Computed values

DFT-r2SCAN run on MgTi₈O₆ (space group P2/m, no. 10) finished: average volume per atom = 12.1 Å³ per atom
DFT-r2SCAN run on TaNi₁₃Pd₂Al₄ (space group P4/m, no. 83) finished: density = 9.01 g/cc, energy relative to the most stable decomposition products = 28 meV atom⁻¹, cohesive energy of the solid = 4.98 eV per atom, DOS(EF) = 0.63 per eV per atom